Computed values

| Compound | System | Theory | Remark | Result |
|---|---|---|---|---|
| initially bare Ir(111), after adsorbing 11.8 F per nm² | reaction HF(g) → F(surface) + 1/2 H2(g), 0.76 nm² cell | r2SCAN+rVV10 | this method missed its lab check | mean energy of reaction for building up this coverage from zero 0.20 eV |
| Zn(CH₃)₂ + H → Zn(CH₂)(CH₃) + H₂ abstraction transition state in the gas phase | doublet-state reaction | ωB97X-D3(BJ) | - | interatomic distance R(C-H) of the cleaving bond 1.37 angstrom; MBO(C–H) for the breaking bond 0.47; forming H–H bond length 0.94 angstrom; Mayer bond-order index for the developing H-H bond 0.50 |
| 3-layer stack of InSe in AbbA BccB AbbA stacking | registry given bottom first, anions in caps | r2SCAN+rVV10 | not checked against measurements | VB maximum position w.r.t. the vacuum above the slab (at 0.15 of the Γ→K segment) -5.798 eV; VBM weight on layer 1 from the bottom 26 %; VBM weight on layer 2 from the bottom 49 %; VBM weight on layer 3 from the bottom 26 %; vacuum-aligned CBM at the Gamma point (top-side vacuum reference) -4.504 eV; contribution of layer 1 from the bottom to the conduction band minimum 29 % |
| pristine Ru(0001) | band of the skeletal bend at C bonded to two C and N (mixed with the skeletal bend at CH bonded to two C and Ru; the 2nd highest in wavenumber of 3 such; one mode per cell) at the reacting site after the step aniline → NHPh* + H* (aniline dissociates at a bond to H), simulation cell of 1.0 nm² | rev-vdW-DF2 | not checked against measurements; the product may have lower forms | IR intensity per cell with the field normal to the surface 0.0 km/mol |